Simulation summary

Calculations on MnNi5 (space group P4/mmm) with MACE-MPA-0 (machine-learned potential) (remark: not the ground state; without LO-TO splitting) yield a maximum zone-center phonon frequency (no LO-TO splitting) of 259 cm⁻¹.